Calculated properties

| Crystal | Symmetry | Case | Functional | Remark | Result |
|---|---|---|---|---|---|
| ordered Ga<sub>0.875</sub>Al<sub>0.125</sub>As | F-43m, cubic | substitutional Ba on the Ga site, ordered alloy, 24g Wyckoff site, 4-fold As coordination, average bond length 2.46 Å | G0W0 from r2SCAN + r2SCAN relaxation energies | not converged with the cell's size; spin-orbit coupling matters here, and is left out; not checked against measurements | (+/0) defect level above the top of the valence band 0.55 eV |
| amorphous mixed oxide of indium, gallium and zinc in the atomic proportions 3:1:2 | - | O atom (bonded to 1 In, 1 Ga and 2 Zn; to 2 In, 1 Ga and 1 Zn without the defect; 3.15 Å from the defect) at interstitial H (charge -1; as a hydroxyl; nearest metals Zn at 2.4 Å, Zn at 2.5 Å, Ga at 2.9 Å, Ga at 3.2 Å and In at 3.3 Å) | r²SCAN | such values missed their lab check; a learned potential made the glass; it may ionize in a larger cell; metals trap two of the electrons, and in HSE06 such forms are almost never as stable as charge +1; includes a lasting rearrangement of the glass | ¹⁷O NMR quadrupolar coupling parameter C_Q -3.30 MHz; asymmetry parameter η of the electric field gradient tensor 0.45 |
| thermal ALD of ruthenium on the (10-11) surface of Ru from (ethylcyclopentadienyl)(2,4-dimethylpentadienyl)ruthenium, then O<sub>3</sub>, then H<sub>2</sub> | - | doses: 10 Pa for 2 s then 100 Pa for 10 s then 100 Pa for 10 s, with 5 s purges, dmpd: 2,4-dimethylpentadienyl | a mean-field microkinetic model on r2SCAN+rVV10//rev-vdW-DF2 (worse than guessing on published processes) | this model missed its lab check; the model has no sink for the precursor's carbon, so any that stays limits growth; saturation is unsure, as dense layers rebuild the surface; self-limited growth | net growth per cycle (GPC) of Ru at 200 °C 0.27 atoms/nm²; net growth per cycle (GPC) of Ru at 300 °C 1.1 atoms/nm²; net growth per cycle (GPC) of Ru at 400 °C 1.1 atoms/nm² |
| amorphous In-Ga oxide (In:Ga = 1:1) | - | Ga atom (bonded to 4 O; 1.66 Å from the defect) at an O vacancy with one H 4.3 Å away (charge -1; as H on metal; the missing O was bonded to 1 In and 2 Ga; the metals nearest to the vacant site are Ga at 1.6 Å, Ga at 1.7 Å, In at 1.8 Å, Ga at 2.7 Å and Ga at 4.2 Å) | LAK on r2SCAN geometries | such values missed their lab check; a learned potential made the glass; metals trap two of the electrons, and in HSE06 such forms are almost never as stable as charge +1 | ⁷¹Ga quadrupole coupling constant (C_Q) -14.1 MHz |
| reaction H<sub>2</sub>O<sub>2</sub> + Ga(OH)<sub>2</sub>(NHGaCl<sub>2</sub>(H<sub>2</sub>O))(H<sub>2</sub>O) → GaCl<sub>2</sub>(OOH)(H<sub>2</sub>O) + Ga(OH)<sub>2</sub>(NH<sub>2</sub>)(H<sub>2</sub>O) in water | - | 1 molar in pure water, molecules treated as undissociated, explicit solvent omitted | ωB97M-V/SMD//B3LYP-D4 | checked against only a few measurements | ΔG at 25 °C 11.8 kJ/mol; ΔE<sub>elec</sub> of reaction 26.9 kJ/mol |
| pristine monoclinic ZrO<sub>2</sub>(-111) | - | B atom (bonded to 3 F, and to O of the surface) of intact adsorbed BF3, adsorbed at an areal density of 0.75/nm² | PBEsol ΔSCF on r2SCAN+rVV10 geometries | its lab check passed, but had no case like this | B 1s binding energy (referenced to the vacuum level of the adsorbate-free surface, calibrated to one measured line) 198.89 eV |
| the gas-phase dissociative electron attachment e⁻ + FeF2(CO)2 → FeF(CO)2⁻ + F | - | - | CCSD(T)//ωB97X-D3(BJ) | not checked against measurements; a large triples correction | thermodynamic threshold energy at 0 K 2.77 eV |
| Si<sub>0.5</sub>Ge<sub>0.5</sub>(001) channel strained to Si with HfO<sub>2</sub>/SiO<sub>2</sub> as gate dielectric | - | Hf atom (bonded to 7 O at 1.96 to 2.40 Å; 0.3 Å into the amorphous SiO2 from the SiO2/HfO2 interface nearest the channel's lower face) in a stack | r2SCAN ΔSCF on HSE06 geometries | atoms' shifts narrowly missed their lab check; one small model of the interface; the alloy is an ordered stand-in; a final state kept from drawing electrons into an empty level; the frozen core made Hf's shifts 21% too large in test molecules; includes this model's interface dipole | Hf 4f CLS vs. mean BE inside a-HfO<sub>2</sub> 0.06 eV |
| bare Cu2O(111) | - | O atom (bonded to C; accepting an H bond from O) of intact adsorbed hexafluoroacetylacetone (enol), coverage 0.81 per nm² | r2SCAN on r2SCAN+rVV10 geometries | another termination may be more stable; the surface is metastable, as it has a lower form; includes a rearrangement of the slab; at best metastable, as a reacted form is lower; less sure, as electrons probably drifted into a level that the hole pulls down | final-state Bader charge of O, including the core-hole charge -0.71 e; core-hole-induced increase in the adsorbate's Bader electron count (overestimates CT) 0.39 |
| amorphous In2O3 | - | In atom (bonded to 6 O; 3.17 Å from the defect) at interstitial H (charge -1; as a hydroxyl; nearest metals In at 2.6 Å, In at 2.7 Å, In at 2.9 Å, In at 3.2 Å and In at 3.2 Å) | LAK on r2SCAN geometries | such values missed their lab check, which had only other elements; a learned potential made the glass; metals trap two of the electrons, and in HSE06 such forms are almost never as stable as charge +1; includes a lasting rearrangement of the glass | ¹¹⁵In quadrupolar coupling constant C_Q -132 MHz |
| hafnon (hafnium silicate) | - | substitutional Al on the Si site paired with substitutional Al on the Si site, lowest-energy structure taken separately for each charge | r²SCAN | not checked against measurements | defect relaxation volume for q = 0 8.4 Å^3; biaxial strain coefficient of the formation energy, (001) plane, tensile strain positive, charge state q = 0 -31 meV/%; dE_f/dε for uniaxial stress ∥ [100] (ε > 0 in tension, q = 0, min. over orientations) -33 meV/%; maximum ∂E<sub>form</sub>/∂ε over orientations, uniaxial tension along [100] with lateral relaxation, charge state 0 4 meV/% |
| ordered AlSb<sub>0.75</sub>As<sub>0.25</sub> | P-43m, cubic | C interstitial, atomically ordered alloy | DD-RSH-CAM | a lower state may be missing; a charge may not be stable; the guest may have taken a host atom's site; this method missed its lab check | maximum stable charge state, q<sub>max</sub> 2 e |
| aqueous-phase Si–N bond scission by F⁻/NH<sub>4</sub>⁺ in the SiN_x model cluster SiH(OH)<sub>2</sub>-NHSiH<sub>3</sub> | - | 3 additional explicit water molecules, 1 M preassociated etchant, associative pathway | ωB97M-V/SMD//B3LYP-D4 | this method missed its lab check; the change with temperature is unreliable; ωB97M-V's Si-N barriers are far below those from measured etch rates | ΔG‡ at 80 °C (maximum rise in G from the reactants or any prior minimum) 69.6 kJ/mol; log10 of the Eyring rate constant per bond (s⁻¹) at 80 °C and 1 M preassociated etchant 2.6 |
| slab model of the antipolar orthorhombic Pbca Hf<sub>0.5</sub>Zr<sub>0.5</sub>O<sub>2</sub> (100) surface (free-standing, 6 cation layers) | - | indexing cell: 10.0 × 5.2 × 5.1 Å, cation order: alternating Hf/Zr planes, HCl coverage: 1 per 27 Å² cell on each face | HSE06 on r2SCAN+rVV10 geometries | not checked against measurements; sensitive to the arrangement of H | absolute difference in E<sub>vac</sub> between the top and bottom surfaces 0.00 eV |
| quartz (silica) | P3<sub>2</sub>21, trigonal | substitutional P on the Si site paired with a Si-site vacancy, net magnetization 1 μB (q = 0), 0 μB (q = -1), metastable geometry for q = 0 | DD-r2SCAN | such values missed their lab check | energy released on relaxing charge state 0 from the equilibrium geometry of charge state -1 to its own 1.63 eV; Huang–Rhys factor S for relaxation in charge state 0 from the geometry of charge state -1 27; ħΩ (charge 0, 0/-1 configuration coordinate) 52 meV; energy released on relaxing charge state -1 from the equilibrium geometry of charge state 0 to its own 2.05 eV; Huang–Rhys factor S for relaxation in charge state -1 from the geometry of charge state 0 30; ħΩ (charge -1, 0/-1 configuration coordinate) 62 meV |
| zinc-blende indium arsenide | - | substitutional Ni on the In site, charge q = 0, 2S = 3, n<sub>def</sub> = 1×10²⁰ cm⁻³ | PBEsol (partly with r2SCAN force constants) + T-matrix and Boltzmann transport | the same calculation in r2SCAN missed its lab check; leaves out scattering by the defect's spin or reorientation; the change in the bonds probably reaches beyond the atoms calculated; from a small supercell, whose images affect the defect strongly; the host's gap nearly or wholly closes in this functional; sensitive to a small gap between the defect's levels | average phonon-defect scattering rate at 0.5 THz due to the mass difference only 0.018 ns⁻¹; average phonon-defect scattering rate at 1 THz due to the mass difference only 0.48 ns⁻¹; average phonon-defect scattering rate at 1.5 THz due to the mass difference only 9.1 ns⁻¹; average phonon-defect scattering rate at 2 THz due to the mass difference only 19 ns⁻¹ |
| Mn atom dissolved interstitially in amorphous Al<sub>2</sub>O<sub>3</sub> | - | charge state 0, averaged over the lowest-energy site in each cell | r2SCAN+rVV10 on r2SCAN geometries | not checked against measurements; a learned potential made the glass; an electronic state is unsure | heat of solution relative to bulk Mn 2.32 eV; dissolution energy with respect to a free Mn atom -1.13 eV |
| copper dialuminide | I4/mcm, tetragonal | O_i-S_i defect pair, structure: θ phase, supercell size: 96 sites | r²SCAN | - | O–S separation in the most stable configuration found 2.84 Å |
| interphase-boundary diffusion of Mn along coincidence-matched Cu(111)/Ta-terminated WC-prototype TaN(0001) | - | 4:3 lattice match, 30° rotation, strains of -0.6% and -0.6% in TaN | RPBE | the same calculation in r2SCAN missed its lab check; an idealized interface | Arrhenius activation energy for diffusion along [-101], including any point-defect formation term 1.04 eV; Arrhenius activation energy for diffusion along [1-21], including any point-defect formation term 1.04 eV; activation energy difference relative to bulk diffusion, along the easiest direction -0.61 eV; activation energy in the easiest direction minus the bulk value, plus the segregation energy -0.74 eV |
| bare Ir(111) | - | band of the antisymmetric Si-C stretch of CH3 bonded to Si (mixed with the rock of CH3 bonded to Si; 2 modes per cell) at the reacting site before the step Cl* + SiMe3* → SiMe3Cl (earlier: SiMe3Cl dissociates at its bond to Cl), 1.0 nm² cell | rev-vdW-DF2 | not checked against measurements | per-cell infrared absorption intensity for light polarized normal to the surface 0.0 km/mol |
| hydrogen interstitial defect in amorphous In-Sn-Zn oxide of metal composition In:Sn:Zn = 3:1:2 | - | mean across samples | DD-PBE0 | a learned potential made the glass; the activation energy is too high, to judge by measurements on In-Ga-Zn oxides | long-range diffusion barrier relative to the most stable site, q = +1 1.19 eV |
| tantalum nitride | P-62m, hexagonal | ε polymorph, pulled along [2-1-10] with the five other stress components held at zero | r²SCAN | - | frequency of the softest non-translational phonon mode in a small supercell under 17.5% tensile strain (negative values denote imaginary modes) 2.30 THz |
| amorphous mixed oxide of indium, gallium and zinc in the atomic proportions 1:4:1 | - | O atom (neighbours Ga at 1.83 Å (which has 4 O), Ga at 1.89 Å (4 O), In at 2.20 Å (5 O)), no defects, quench #3, broadening = 1 eV, energy calibrated to expt. ZnO peak | r2SCAN with a full core hole | not checked against measurements; a learned potential made the glass | absolute height of the 1st of 4 peaks in the oxygen K-edge absorption spectrum 1.32 Mb; O K-edge absorption cross section at the 2nd of 4 peaks 1.05 Mb; O K-edge absorption cross section at the 3rd of 4 peaks 0.75 Mb; cross section at the 4th of 4 maxima in the O K-edge XANES 0.41 Mb |
| (0001) surface of β-Si<sub>3</sub>N<sub>4</sub> bearing 6.0 NH<sub>2</sub> and 6.0 NH per square nanometer | - | band of the wag of CH2 bonded to two C (mixed with the bend of CH bonded to two C and Ru; C-C stretch of CH bonded to two C and Ru; one mode per cell) at the reacting site after the step N-H* + Ru(EtCp)(dmpd) → N-Ru(EtCp)* + Hdmpd (dmpd = 2,4-dimethylpentadienyl), 1.5 nm² supercell | PBEsol | not checked against measurements; the product may have lower forms | per-cell infrared absorption intensity for light polarized normal to the surface 5.9 km/mol |
| one Ar atom on free-standing monolayer 1H-MoS2 with a vacancy of one Mo and three of its S neighbours (cut from the upper face) | - | - | HSE06-D3(BJ) on r2SCAN+rVV10 geometries | r2SCAN+rVV10 missed its lab check on the few such cases measured; the defect has reconstructed, with an atom moved to another site | adsorption energy E<sub>ads</sub> (upper-face physisorbed state, negative if bound) -0.159 eV; energy at the minimum within the aperture relative to the separated gas and sheet -0.195 eV; adsorption energy (in its physisorption well on the way out below, negative if bound) -0.201 eV |
| amorphous gallium zinc oxide with an atomic Ga:Zn ratio of 1:1 | - | Zn atom (bonded to 3 O and 1 H; to 4 O without the defect; 1.73 Å from the defect) at an O vacancy holding one H (charge +1; as H on metal; the missing O was bonded to 2 Ga and 1 Zn; nearest metals Ga at 1.6 Å, Ga at 2.0 Å, Zn at 2.5 Å, Zn at 3.1 Å and Zn at 3.3 Å) | r²SCAN | not checked against measurements; a learned potential made the glass; without the cell's charged background, about 0.2 eV higher per unit of positive charge; with the core hole its sign may differ | Zn 1s binding energy shift in the initial-state approximation, relative to the Zn mean in the pristine film 0.93 eV; initial-state Zn 1s core-level binding energy shift relative to the same atom in the defect-free structure 0.83 eV |
| solid In2(OtBu)6 | - | molecular crystal, sp. gr. P-1, primitive cell with 1 formula unit, fully ordered model (real crystal disordered) | rev-vdW-DF2 | this method missed its lab check on differences between like compounds; melting and decomposition are ignored; this method overstates metal-organics' vapor pressures, on average over tenfold; a very soft mode may overstate the entropy and pressure; this functional's sublimation energies depend on the pseudopotentials | log10 VP (Pa, 125 °C) 0.3 |
| reaction of the OH⁻ anion with Ga(OH)<sub>2</sub>(H<sub>2</sub>O)–AsH<sub>2</sub> (model compound for GaAs) that cleaves the Ga–As linkage in water | - | reactants plus 2 explicit H2O, etchant conc. 1 M, hydrolysis route | ωB97M-V/SMD//B3LYP-D4 | this method missed its lab check; the change with temperature is unreliable; the metal has fewer neighbors than in many solids, so may react far more easily than its film; the metal may hold too few waters; ωB97M-V's barriers on metals are below measured ones | log10 of the Eyring rate constant per bond (s⁻¹) at 80 °C and 1 M etchant -0.2 |
| polar orthorhombic (Pca21) HfO2 with Ti on 12.5% of the cation sites | - | (111) film at -2% biaxial strain, one quasi-random Hf28Ti4O64 cell, lowest unconstrained path found for polarization reversal in 32 formula units | HSE06 on r2SCAN+rVV10 geometries | not checked against measurements | polarisation switching barrier 22.9 meV per formula unit |
| gaseous AlC5H12N in the saturated vapor over solid Al2(C5H10N)2H4 (C5H10N has SMILES C1CC[N-]CC1) | - | molecular solid crystallizing in P21/c, primitive cell containing 2 formula units | rev-vdW-DF2 | this method missed its lab check on differences between like compounds; melting and decomposition are ignored; this method overstates metal-organics' vapor pressures, on average over tenfold; this functional's sublimation energies depend on the pseudopotentials | mole fraction at T(P<sub>vap</sub> = 1 Torr) 1.3e-08 |
| gaseous Y(OH)(OEt)2 | - | name: diethoxo(hydroxo)yttrium | binary-encounter-Bethe (BEB) theory on G0W0 levels//ωB97X-D3(BJ) | not checked against measurements | total electron-impact ionization cross section at 10 eV 0.0680 Å²; total electron-impact ionization cross section at 12 eV 1.04 Å²; total electron-impact ionization cross section at 15 eV 3.31 Å²; total electron-impact ionization cross section at 20 eV 8.16 Å²; total electron-impact ionization cross section at 30 eV 15.0 Å²; total electron-impact ionization cross section at 50 eV 21.1 Å² |
| monoclinic hafnia | P2<sub>1</sub>/c, monoclinic | substitutional Lu on the Hf site paired with substitutional Y on the Hf site, charge -1, spin 1/2, about C1 symmetry, nucleus: Hf with 7 O at 2.05 to 2.21 Å, 2.1 Å from the atom with the most spin | HSE06 | this charge is never the stable one | spin-up minus spin-down electron count in the atom's Voronoi cell -0.016 electrons; s-orbital spin population in the atom's PAW sphere -0.001 electrons; site-projected net spin of p character (PAW sphere) -0.001 electrons; d-projected spin magnetization within the atom's PAW sphere -0.017 electrons |